DFT results

| formula | symmetry | case | method | result |
|---|---|---|---|---|
| Fe$_3$Si$_2$ | No. 166 | - | PBEsol | N(E) within ~0.2 eV of E$_F$ 0.735 states/eV per atom; spin polarization ratio near the Fermi energy -52.62 %; maximum spin magnetic moment on a single atom 1.574 Bohr magnetons; magnetocrystalline anisotropy energy (MAE, easy axis positive) 0.089 meV atom⁻¹; K$_u$ 1.177 MJ/m³; orbital moment of the most magnetic element 0.047 Bohr magnetons |
| Al$_6$Se$_5$S | No. 156 | at 1 GPa | HSE06+D3 | theoretical band gap E$_g$ 1.87 eV |